{"formula": "OH⁻ attack on Ge(SiH₃)₂F–H (molecular model of SiGe) in water with rupture of the Ge–H bond", "case": "explicit solvation by 3 further H2O, 1 mol dm⁻³ etchant, by an associative mechanism", "xc": "ωB97M-V/SMD//B3LYP-D4", "remark": "this method missed its lab check; the change with temperature is unreliable; ωB97M-V's barriers for Ge and SiGe are far above those from measured etch rates", "ΔG‡(80 °C, largest rise from reactants or any earlier minimum) [kJ/mol]": 104.5, "log10 of the Eyring rate constant per bond (s⁻¹) at 80 °C and 1 M etchant": -2.6}
{"formula": "H₃O⁺-promoted hydrolysis of the Ge–Cl bond of Ge(OH)₃-Cl in aqueous acid", "case": "explicit solvation by 3 further H2O, 1 mol dm⁻³ etchant, by an associative mechanism", "xc": "ωB97M-V/SMD//B3LYP-D4", "remark": "this method missed its lab check; the change with temperature is unreliable; probably too high, as the hydronium must stay beside the bond", "ΔG‡(80 °C, largest rise from reactants or any earlier minimum) [kJ/mol]": 90.0, "log10 of the Eyring rate constant per bond (s⁻¹) at 80 °C and 1 M etchant": -0.4, "ΔG‡(160 °C, largest rise from reactants or any earlier minimum) [kJ/mol]": 108.3, "log10 of the Eyring rate constant per bond (s⁻¹) at 160 °C and 1 M etchant": -0.1}
{"formula": "cleavage of the Ga–P bond by HF in water for the Ga(OH)₂(H₂O)-PH₂ cluster model of GaP", "case": "explicit solvation by 6 further H2O, 1 mol dm⁻³ etchant, mechanism in which the metal first coordinates the new ligand", "xc": "ωB97M-V/SMD//B3LYP-D4", "remark": "this method missed its lab check; the change with temperature is unreliable; the metal has fewer neighbors than in many solids, so may react far more easily than its film; the metal may hold too few waters; ωB97M-V's barriers on metals are below measured ones", "ΔG‡(80 °C, largest rise from reactants or any earlier minimum) [kJ/mol]": 72.4, "log10 of the Eyring rate constant per bond (s⁻¹) at 80 °C and 1 M etchant": 2.2}
{"formula": "attack of HF₂⁻ in water that cleaves the Si–N bond at the Si(NH₂)-NH corner of a Si₄(NH)₆ cage (a model of silicon nitride with the other corners H-capped)", "case": "explicit solvation by 3 further H2O, 1 mol dm⁻³ etchant, by an associative mechanism", "xc": "ωB97M-V/SMD//B3LYP-D4", "remark": "this method missed its lab check; the change with temperature is unreliable; ωB97M-V's Si-N barriers are far below those from measured etch rates", "ΔG‡(80 °C, largest rise from reactants or any earlier minimum) [kJ/mol]": 50.0, "log10 of the Eyring rate constant per bond (s⁻¹) at 80 °C and 1 M etchant": 5.5}
{"formula": "the aqueous oxidation of the Ge-Si bond of Ge(OSiH3)3-SiH3 (a cluster model of SiGe under its native oxide) by H2O2", "case": "3 further explicit waters, etchant at 1 mol/L, multistep oxidation", "xc": "ωB97M-V/SMD//B3LYP-D4", "remark": "this method missed its lab check; the change with temperature is unreliable; ωB97M-V's barriers for Ge and SiGe are far above those from measured etch rates", "ΔG‡(80 °C, largest rise from reactants or any earlier minimum) [kJ/mol]": 89.7, "log10 of the Eyring rate constant per bond (s⁻¹) at 80 °C and 1 M etchant": -0.4}
{"formula": "the aqueous cleavage of the Mo-O bond of MoO2(OH)-OMoO2OH (a cluster model of MoO3) by water", "case": "3 further explicit waters, in pure water, hydrolysis", "xc": "ωB97M-V/SMD//B3LYP-D4", "remark": "this method missed its lab check; the change with temperature is unreliable; rough, as its top isn't a saddle; the metal has fewer neighbors than in many solids, so may react far more easily than its film; the metal may hold too few waters; ωB97M-V's barriers on metals are below measured ones; forms with a further bridge, which can be much lower, were left out", "ΔG‡(80 °C, largest rise from reactants or any earlier minimum) [kJ/mol]": 36.8, "decadic logarithm of the Eyring–Polanyi rate per bond in s⁻¹ at 80 °C in neat water": 7.4, "ΔG‡(160 °C, largest rise from reactants or any earlier minimum) [kJ/mol]": 53.7, "decadic logarithm of the Eyring–Polanyi rate per bond in s⁻¹ at 160 °C in neat water": 6.5}
{"formula": "silicon nitride wet-etch step in which aqueous F⁻ with NH₄⁺ breaks the Si-N bond of the model cluster Si(NH₂)₂F-NHSiH₃", "case": "1 M pre-complexed etchant, +3 explicit H2O, associative route", "xc": "ωB97M-V/SMD//B3LYP-D4", "remark": "this method missed its lab check; the change with temperature is unreliable; probably overstates the barrier, as another protonated group would leave first; ωB97M-V's Si-N barriers are far below those from measured etch rates", "activation free energy at 80 °C (largest rise from the reactants or any earlier minimum, on or off the pathway) [kJ/mol]": 41.7, "log10 of the Eyring rate constant per bond (s⁻¹) at 80 °C and 1 M preassociated etchant": 6.7}
{"formula": "the aqueous cleavage of the Ge-O bond of Ge(OH)3-OGeH3 (a cluster model of GeO2) by HF2⁻", "case": "3 further explicit waters, etchant at 1 mol/L, associative path", "xc": "ωB97M-V/SMD//B3LYP-D4", "remark": "this method missed its lab check; the change with temperature is unreliable", "ΔG‡(80 °C, largest rise from reactants or any earlier minimum) [kJ/mol]": 48.5, "log10 of the Eyring rate constant per bond (s⁻¹) at 80 °C and 1 M etchant": 5.7}
{"formula": "aqueous cleavage of the Hf-O bond of Hf(OH)3-OSi(OH)3 (a cluster model of a silicate of Hf) by acid hydrolysis with H3O⁺", "case": "hydrolysis in 1 M etchant with 3 extra explicit solvent waters", "xc": "ωB97M-V/SMD//B3LYP-D4", "remark": "this method missed its lab check; the change with temperature is unreliable; the metal has fewer neighbors than in many solids, so may react far more easily than its film; the metal may hold too few waters; ωB97M-V's barriers on metals are below measured ones; forms with a further bridge, which can be much lower, were left out", "ΔG‡(80 °C, largest rise from reactants or any earlier minimum) [kJ/mol]": 68.0, "log10 of the Eyring rate constant per bond (s⁻¹) at 80 °C and 1 M etchant": 2.8, "ΔG‡(160 °C, largest rise from reactants or any earlier minimum) [kJ/mol]": 70.6, "log10 of the Eyring rate constant per bond (s⁻¹) at 160 °C and 1 M etchant": 4.4}
{"formula": "the aqueous cleavage of the Ge-Si bond of Ge(SiH3)(OH)2-SiH3 (a cluster model of SiGe) by HF2⁻", "case": "2 further explicit waters, etchant at 1 mol/L, associative path", "xc": "ωB97M-V/SMD//B3LYP-D4", "remark": "this method missed its lab check; the change with temperature is unreliable; ωB97M-V's barriers for Ge and SiGe are far above those from measured etch rates", "ΔG‡(80 °C, largest rise from reactants or any earlier minimum) [kJ/mol]": 140.5, "log10 of the Eyring rate constant per bond (s⁻¹) at 80 °C and 1 M etchant": -7.9}
{"formula": "Si–H bond cleavage in SiHF₂-H by F⁻ in aqueous solution", "case": "explicit solvation by 3 further H2O, 1 mol dm⁻³ etchant, by an associative mechanism", "xc": "ωB97M-V/SMD//B3LYP-D4", "remark": "this method missed its lab check; the change with temperature is unreliable", "ΔG‡(80 °C, largest rise from reactants or any earlier minimum) [kJ/mol]": 97.6, "log10 of the Eyring rate constant per bond (s⁻¹) at 80 °C and 1 M etchant": -1.6}
{"formula": "neutral hydrolysis of the Si–C bond of the SiC or SiCO model cluster Si(OH)₃-CH₂SiH₃ in water", "case": "microsolvated by 3 additional waters, in pure water, associative channel", "xc": "ωB97M-V/SMD//B3LYP-D4", "remark": "this method missed its lab check; the change with temperature is unreliable", "ΔG‡(80 °C, largest rise from reactants or any earlier minimum) [kJ/mol]": 193.3, "decadic logarithm of the Eyring–Polanyi rate per bond in s⁻¹ at 80 °C in neat water": -15.7, "ΔG‡(160 °C, largest rise from reactants or any earlier minimum) [kJ/mol]": 208.1, "decadic logarithm of the Eyring–Polanyi rate per bond in s⁻¹ at 160 °C in neat water": -12.1}
{"formula": "hydrolytic cleavage of the silicon–nitrogen bond of the SiBN model compound Si(NH₂)₃-NHBH₂ by H2O in an aqueous medium", "case": "microsolvated by 3 additional waters, in pure water, associative channel", "xc": "ωB97M-V/SMD//B3LYP-D4", "remark": "this method missed its lab check; the change with temperature is unreliable; probably overstates the barrier, as another protonated group would leave first; ωB97M-V's Si-N barriers are far below those from measured etch rates", "activation free energy at 80 °C (largest rise from the reactants or any earlier minimum, on or off the pathway) [kJ/mol]": 100.4, "decadic logarithm of the Eyring–Polanyi rate per bond in s⁻¹ at 80 °C in neat water": -2.0, "activation free energy at 160 °C (largest rise from the reactants or any earlier minimum, on or off the pathway) [kJ/mol]": 103.5, "decadic logarithm of the Eyring–Polanyi rate per bond in s⁻¹ at 160 °C in neat water": 0.5}
{"formula": "aqueous cleavage of the Si-H bond of Si(OH)-H on an edge of a ten-atom cage cut from silicon and capped with H, as on a (100) face (a cluster model of silicon) by water", "case": "microsolvated by 3 additional waters, in pure water, associative channel", "xc": "ωB97M-V/SMD//B3LYP-D4", "remark": "this method missed its lab check; the change with temperature is unreliable", "ΔG‡(80 °C, largest rise from reactants or any earlier minimum) [kJ/mol]": 116.9, "decadic logarithm of the Eyring–Polanyi rate per bond in s⁻¹ at 80 °C in neat water": -4.4, "ΔG‡(160 °C, largest rise from reactants or any earlier minimum) [kJ/mol]": 132.1, "decadic logarithm of the Eyring–Polanyi rate per bond in s⁻¹ at 160 °C in neat water": -3.0}
{"formula": "aqueous Si-O bond rupture in the Si(NH₂)(OH)₂-OSiH₃ cluster model of Si oxynitride with HF as the etching species", "case": "explicit solvation by 3 further H2O, 1 mol dm⁻³ etchant, by an associative mechanism", "xc": "ωB97M-V/SMD//B3LYP-D4", "remark": "this method missed its lab check; the change with temperature is unreliable; probably overstates the barrier, as another protonated group would leave first", "ΔG‡(80 °C, largest rise from reactants or any earlier minimum) [kJ/mol]": 78.4, "log10 of the Eyring rate constant per bond (s⁻¹) at 80 °C and 1 M etchant": 1.3}
{"formula": "F⁻ attack on a Si(OSiH₃)₂(OH)-OSiH₃ cluster representing SiO₂ with Si–O bond rupture in aqueous medium", "case": "explicit solvation by 3 further H2O, 1 mol dm⁻³ etchant, by an associative mechanism", "xc": "ωB97M-V/SMD//B3LYP-D4", "remark": "this method missed its lab check; the change with temperature is unreliable", "ΔG‡(80 °C, largest rise from reactants or any earlier minimum) [kJ/mol]": 86.7, "log10 of the Eyring rate constant per bond (s⁻¹) at 80 °C and 1 M etchant": 0.0}
{"formula": "ethylenediamine-mediated aqueous-phase reaction of H2O with the silicon cluster model Si(OH)₃-SiH₃ that breaks the Si–Si bond", "case": "explicit solvation by 3 further H2O, 1 mol dm⁻³ etchant, by an associative mechanism", "xc": "ωB97M-V/SMD//B3LYP-D4", "remark": "this method missed its lab check; the change with temperature is unreliable", "ΔG‡(80 °C, largest rise from reactants or any earlier minimum) [kJ/mol]": 60.6, "log10 of the Eyring rate constant per bond (s⁻¹) at 80 °C and 1 M etchant": 3.9}
{"formula": "Si–O bond cleavage in Si(OSiH₃)(OH)₂-OSiH₃ (a cluster model of SiO₂) by H₂PO₄⁻ in aqueous solution", "case": "explicit solvation by 3 further H2O, 1 mol dm⁻³ etchant, by an associative mechanism", "xc": "ωB97M-V/SMD//B3LYP-D4", "remark": "this method missed its lab check; the change with temperature is unreliable", "ΔG‡(80 °C, largest rise from reactants or any earlier minimum) [kJ/mol]": 68.0, "log10 of the Eyring rate constant per bond (s⁻¹) at 80 °C and 1 M etchant": 2.8, "ΔG‡(160 °C, largest rise from reactants or any earlier minimum) [kJ/mol]": 85.4, "log10 of the Eyring rate constant per bond (s⁻¹) at 160 °C and 1 M etchant": 2.7}
{"formula": "aqueous Si-N bond rupture in the Si(OSiH₃)(NH₂)₂-NHSiH₃ cluster model of Si oxynitride with HF as the etching species", "case": "explicit solvation by 3 further H2O, 1 mol dm⁻³ etchant, by an associative mechanism", "xc": "ωB97M-V/SMD//B3LYP-D4", "remark": "this method missed its lab check; the change with temperature is unreliable; probably overstates the barrier, as another protonated group would leave first; ωB97M-V's Si-N barriers are far below those from measured etch rates", "ΔG‡(80 °C, largest rise from reactants or any earlier minimum) [kJ/mol]": 68.4, "log10 of the Eyring rate constant per bond (s⁻¹) at 80 °C and 1 M etchant": 2.7}
{"formula": "the aqueous cleavage of the Ge-S bond of Ge(OH)3-SGeH3 (a cluster model of sulfur-passivated germanium) by H3PO4", "case": "3 further explicit waters, etchant at 1 mol/L, associative path", "xc": "ωB97M-V/SMD//B3LYP-D4", "remark": "this method missed its lab check; the change with temperature is unreliable", "ΔG‡(80 °C, largest rise from reactants or any earlier minimum) [kJ/mol]": 97.9, "log10 of the Eyring rate constant per bond (s⁻¹) at 80 °C and 1 M etchant": -1.6, "ΔG‡(160 °C, largest rise from reactants or any earlier minimum) [kJ/mol]": 116.4, "log10 of the Eyring rate constant per bond (s⁻¹) at 160 °C and 1 M etchant": -1.1}
{"formula": "Ge(GeH₃)(OH)₂-GeH₃/H2O etch reaction (germanium cluster model, Ge-Ge bond breaking, NH₃-assisted, aqueous)", "case": "explicit solvation by 3 further H2O, 1 mol dm⁻³ etchant, by an associative mechanism", "xc": "ωB97M-V/SMD//B3LYP-D4", "remark": "this method missed its lab check; the change with temperature is unreliable; ωB97M-V's barriers for Ge and SiGe are far above those from measured etch rates", "ΔG‡(80 °C, largest rise from reactants or any earlier minimum) [kJ/mol]": 117.4, "log10 of the Eyring rate constant per bond (s⁻¹) at 80 °C and 1 M etchant": -4.5}
{"formula": "Si–Si bond rupture in aqueous medium with HCl as the etching species (silicon represented by the cluster Si(SiH₃)F₂–SiH₃)", "case": "1 M pre-complexed etchant, +3 explicit H2O, associative route", "xc": "ωB97M-V/SMD//B3LYP-D4", "remark": "this method missed its lab check; the change with temperature is unreliable", "ΔG‡(80 °C, largest rise from reactants or any earlier minimum) [kJ/mol]": 121.4, "log10 of the Eyring rate constant per bond (s⁻¹) at 80 °C and 1 M preassociated etchant": -5.1}
{"formula": "the aqueous cleavage of the Si-O bond of Si(OH)3-OAl(OH)3⁻ (a cluster model of a silicate of Al) by HF2⁻", "case": "3 further explicit waters, etchant at 1 mol/L, associative path", "xc": "ωB97M-V/SMD//B3LYP-D4", "remark": "this method missed its lab check; the change with temperature is unreliable; continuum solvation is poor at so high a charge; the metal has fewer neighbors than in many solids, so may react far more easily than its film; the metal may hold too few waters; forms with a further bridge, which can be much lower, were left out", "ΔG‡(80 °C, largest rise from reactants or any earlier minimum) [kJ/mol]": 72.5, "log10 of the Eyring rate constant per bond (s⁻¹) at 80 °C and 1 M etchant": 2.1}
{"formula": "F⁻ attack on a Hf(OH)₃-OHf(OH)₃ cluster representing HfO₂ with Hf–O bond rupture in aqueous medium", "case": "1 further explicit water, etchant at 1 mol/L, a path on which the metal first binds the new group", "xc": "ωB97M-V/SMD//B3LYP-D4", "remark": "this method missed its lab check; the change with temperature is unreliable; the metal has fewer neighbors than in many solids, so may react far more easily than its film; the metal may hold too few waters; with so few waters the separated reactants lie too high, so the etchant seems too reactive; ωB97M-V's barriers on metals are below measured ones; forms with a further bridge, which can be much lower, were left out", "ΔG‡(80 °C, largest rise from reactants or any earlier minimum) [kJ/mol]": 65.3, "log10 of the Eyring rate constant per bond (s⁻¹) at 80 °C and 1 M etchant": 3.2}